Calculated properties

Calculations on NbTa₂Mo₃ [Amm2, no. 38] with r2SCAN+SOC yield a mean atomic volume of 16.7 A^3/atom.
Calculations on TiVRhGa [F4̄3m, no. 216] with OFR2 yield a DOS within ~0.4 eV of E_F of 0.331 states/eV per atom, a spin polarization near E_F of -56.02 % and a largest on-site spin moment of 2.244 μB.